Computed values

With TM, we obtain for Sr₂Cu in Fm-3m, cubic a mean Fermi velocity of 3.585 10⁵ m/s.
With SevenNet-l3i5 (machine-learned potential), we obtain for YNiMnZn in R3m, rhombohedral (remark: doubtful: it relaxed to a cell whose proportions differ from the given one's by over 8%) a formation energy of -0.19 eV per atom.
With AM05, we obtain for MgSe₂ in R-3m, rhombohedral ((0001) biaxial strain, ε = +2.4%) (remark: without LO-TO splitting) a highest zone-center phonon frequency of 273 cm⁻¹.
Calculations on CdTlAsSe in R3m, rhombohedral with mBEEF yield a formation energy of -0.30 eV per atom.
With r2SCAN+rVV10, we obtain for W4Se5STe2 in Cm a theoretical band gap of 0.88 eV.
With PBEsol, we obtain for Hf₂SnN MAX phase an elastic constant C33 of 271.1 GPa, an elastic constant C44 of 98.13 GPa, a Poisson's ratio (Hill average) of 0.281, a longitudinal speed of sound in a polycrystal of 4.675 km/s, a transverse speed of sound in a polycrystal of 2.579 km/s and an elastic Debye temperature of 337.4 K.
Calculations on NaCuC₂ in P4/mmm, tetragonal with DD-r2SCANH yield a theoretical band gap of 2.75 eV.
Calculations on Cd₃Zn₂Se₂Te₃ in Imm2, orthorhombic with r²SCAN yield a volume of 29.8 Å³ per atom.
With MACE-MPA-0 (machine-learned potential), we obtain for Mg₃SSe₂ in P3m1, trigonal a formation energy of -1.31 eV per atom.
With PBEsol, we obtain for TaZrTi₂N₄ in Pmm2, orthorhombic a volume of 10.2 Å³ per atom.
With r²SCAN, we obtain for CsC₄N₃ in P-1, triclinic a formation energy of 0.03 eV per atom.
Calculations on CsKNb₂O₆ in R3m, rhombohedral with LDA yield a mean electron effective mass of 1.43 electron masses.
Calculations on Rb₆OPo₂ in P-3m1, trigonal with PBEsol yield a lowest optical phonon at the zone centre (negative if imaginary) of 28.53 cm⁻¹.
With EAM (force field), we obtain for TaCo₂Al in Fm-3m, cubic ((001) biaxial strain, ε = -0.75%) a lowest optical phonon at the zone centre (negative if imaginary) of 179.2 cm⁻¹.
With vdW-DF2, we obtain for Mg₂OS in Pmmn, orthorhombic a theoretical band gap of 2.93 eV.
With HSE06, we obtain for SrO₂ in P4₂/mnm, tetragonal a density of 4.346 g/cm³, a mean distance to the nearest neighbour of 1.743 Å, a lattice constant a of 4.337 Å, a lattice constant c of 4.860 Å and a shortest distance from Sr to another atom of 2.346 Å. Experiment gives SrO2 (tetragonal, I4/mmm) a density of 4.78 g/cm³ (298 K).